DFT results

hybrid DFT (HSE06) predicts that β-MoSi2 [P6222] (-3% uniaxial strain along [0001]) has a calculated min. direct gap of 0.997 eV, a total energy per atom referenced to zero strain of 15.91 meV atom⁻¹ and a uniaxial stress (tension positive) of -13.25 GPa.
hybrid DFT (HSE06) gives Al4Pd5Y [P4/mmm, tetragonal] a formation energy of -1.02 eV atom⁻¹.